Crystal	Space group	Case	Method	Remark	Result
Fe4CoNi	Amm2, orthorhombic	-	PBE	-	DOS within ~0.2 eV of EF 0.922 states/eV per atom; spin polarisation near the Fermi level -63.92 %; highest spin magnetic moment among all atomic sites 2.745 Bohr magnetons
HfO2	-	2D sheet	PET-OMAD-S (machine-learned potential)	without LO-TO splitting	ω_max(Γ) 548 cm⁻¹
ScAlN2	R-3m, rhombohedral	-	TPSS	-	mean atomic volume 9.9 Å3/atom
TaZn2	P63/mmc, hexagonal	-	PBE	-	mean atomic volume 15.0 Å3/atom